First-principles data

Q: What does HSE06 give for Ga4Sb2O9 (Pbam)?
A: The theoretical bandgap is 4.05 eV.